Simulation summary

## layered hexagonal (held flat) ZnO with Mg on 33.3% of the cation sites, clamped to the wurtzite phase's (0001) plane at +2% biaxial strain, one quasi-random Zn32Mg16O48 cell
r2SCAN+rVV10 results
effective coordination number around Zn: 3.7
average bond length lav of Zn: 1.941 Å
effective coordination number around Mg: 4.2
average bond length lav of Mg: 1.961 Å
effective coordination number around O: 3.8
average bond length lav of O: 1.949 Å

## wurtzite polymorph of Zn₀.₆₇Mg₀.₃₃O with Se substituting for 2.08 of every 100 anions, zero external stress, random alloy modelled by one Zn₃₂Mg₁₆O₄₇Se SQS
r2SCAN+rVV10 results
effective coordination number around Zn: 3.9
average bond length lav of Zn: 1.976 Å
effective coordination number around Mg: 4.0
average bond length lav of Mg: 1.966 Å
effective coordination number around O: 4.0
average bond length lav of O: 1.971 Å

## Cd-doped wurtzite ZnO with Cd on 8.33% of cation sites, zero external stress, random alloy modelled by one Zn₄₄Cd₄O₄₈ SQS
r2SCAN+rVV10 results
effective coordination number around Zn: 4.0
average bond length lav of Zn: 1.969 Å
effective coordination number around Cd: 4.0
average bond length lav of Cd: 2.166 Å
effective coordination number around O: 3.9
average bond length lav of O: 1.978 Å

## Na-Al co-doped wurtzite ZnO with 4.17% Na and 4.17% Al on the cation sites, zero external stress, random alloy modelled by one Zn₄₄Na₂Al₂O₄₈ SQS
r2SCAN+rVV10 results
effective coordination number around Zn: 4.0
average bond length lav of Zn: 1.966 Å
effective coordination number around Na: 4.0
average bond length lav of Na: 2.185 Å
effective coordination number around Al: 4.0
average bond length lav of Al: 1.787 Å

## Li-Ga co-doped wurtzite ZnO with 4.17% Li and 4.17% Ga on the cation sites, zero external stress, random alloy modelled by one Zn₄₄Li₂Ga₂O₄₈ SQS
r2SCAN+rVV10 results
effective coordination number around Zn: 4.0
average bond length lav of Zn: 1.965 Å
effective coordination number around Li: 4.0
average bond length lav of Li: 1.962 Å
effective coordination number around Ga: 4.0
average bond length lav of Ga: 1.863 Å

## Be-doped wurtzite ZnO with Be on 8.33% of cation sites, film orientation (0001), -1% biaxial strain, Zn₄₄Be₄O₄₈ simulation cell, one quasi-random structure
r2SCAN+rVV10 results
effective coordination number around Zn: 4.0
average bond length lav of Zn: 1.958 Å
effective coordination number around Be: 4.0
average bond length lav of Be: 1.681 Å
effective coordination number around O: 3.8
average bond length lav of O: 1.914 Å

## Mg-doped wurtzite ZnO with Mg on 16.7% of cation sites, film orientation (0001), -2% biaxial strain, Zn₄₀Mg₈O₄₈ simulation cell, one quasi-random structure
r2SCAN+rVV10 results
effective coordination number around Zn: 4.0
average bond length lav of Zn: 1.956 Å
effective coordination number around Mg: 4.0
average bond length lav of Mg: 1.944 Å
effective coordination number around O: 4.0
average bond length lav of O: 1.954 Å

## Zn-doped monoclinic Hf₀.₅Zr₀.₅O₂ (P21/c) with Zn on 3.12% of cation sites and charge-compensating vacancies on 1.56% of O sites, polar-phase (001) in-plane lattice, ε∥ = 0%, this phase in its lowest-energy epitaxial orientation, single quasirandom Zr₁₆Hf₁₅ZnO₆₃ supercell
r2SCAN+rVV10 results
effective coordination number around Zn: 5.5
average bond length lav of Zn: 2.120 Å
effective coordination number around Hf: 6.7
average bond length lav of Hf: 2.123 Å
effective coordination number around Zr: 6.6
average bond length lav of Zr: 2.135 Å

## Ca-doped wurtzite ZnO with Ca on 16.7% of cation sites, zero external stress, random alloy modelled by one Zn₄₀Ca₈O₄₈ SQS
r2SCAN+rVV10 results
effective coordination number around Zn: 4.0
average bond length lav of Zn: 1.974 Å
effective coordination number around Ca: 4.0
average bond length lav of Ca: 2.210 Å
effective coordination number around O: 3.8
average bond length lav of O: 1.994 Å

## Sr-doped wurtzite ZnO with Sr on 33.3% of cation sites, zero external stress, random alloy modelled by one Zn₃₂Sr₁₆O₄₈ SQS
r2SCAN+rVV10 results
effective coordination number around Zn: 3.9
average bond length lav of Zn: 1.989 Å
effective coordination number around Sr: 4.2
average bond length lav of Sr: 2.382 Å
effective coordination number around O: 3.2
average bond length lav of O: 2.030 Å

## Be-doped layered hexagonal ZnO (50% of cation sites, layers held flat), zero external stress, random alloy modelled by one Zn₂₄Be₂₄O₄₈ SQS
r2SCAN+rVV10 results
effective coordination number around Zn: 3.7
average bond length lav of Zn: 1.941 Å
effective coordination number around Be: 3.2
average bond length lav of Be: 1.622 Å
effective coordination number around O: 2.6
average bond length lav of O: 1.688 Å

## polar orthorhombic (Pca21) ZrO2 with Zn on 3.12% of the cation sites and compensating vacancies on 1.56% of the O sites, (001) film at 0% biaxial strain, one quasi-random Zr31ZnO63 cell
r2SCAN+rVV10 results
effective coordination number around Zn: 5.0
average bond length lav of Zn: 2.084 Å
effective coordination number around Zr: 6.7
average bond length lav of Zr: 2.142 Å
effective coordination number around O: 3.4
average bond length lav of O: 2.140 Å

## Mg-doped wurtzite ZnO with Mg on 50% of cation sites, film orientation (0001), +2% biaxial strain, Zn₂₄Mg₂₄O₄₈ simulation cell, one quasi-random structure
r2SCAN+rVV10 results
effective coordination number around Zn: 4.0
average bond length lav of Zn: 1.986 Å
effective coordination number around Mg: 4.0
average bond length lav of Mg: 1.977 Å
effective coordination number around O: 4.0
average bond length lav of O: 1.981 Å

## rock salt-type ZnO:Sr (25% of cations), zero external stress, random alloy modelled by one Zn₃₆Sr₁₂O₄₈ SQS
r2SCAN+rVV10 results
effective coordination number around Zn: 4.8
average bond length lav of Zn: 2.092 Å
effective coordination number around Sr: 5.7
average bond length lav of Sr: 2.449 Å
effective coordination number around O: 4.3
average bond length lav of O: 2.126 Å